| Compound | Case | Theory | Remark | C_Q(⁶⁷Zn) [MHz] |
|---|---|---|---|---|
| amorphous indium-zinc oxide (1:3 In:Zn) | Zn atom (bonded to 4 O; 2.99 Å from the defect) at interstitial H (charge -1; as a hydroxyl; nearest metals Zn at 2.3 Å, Zn at 2.5 Å, Zn at 2.6 Å, In at 2.7 Å and Zn at 3.0 Å) | LAK on r2SCAN geometries | such values missed their lab check; a learned potential made the glass; it may ionize in a larger cell; metals trap two of the electrons, and in HSE06 such forms are almost never as stable as charge +1 | 11.4 |
| amorphous InGaZnO4 | Zn atom (bonded to 5 O; 3.39 Å from the defect) at an O vacancy (charge +2; the missing O was bonded to 2 In, 1 Ga and 1 Zn; nearest metals Ga at 2.2 Å, Zn at 2.4 Å, In at 2.4 Å, In at 3.0 Å and Zn at 3.4 Å) | LAK on r2SCAN geometries | such values missed their lab check; a learned potential made the glass | 15.3 |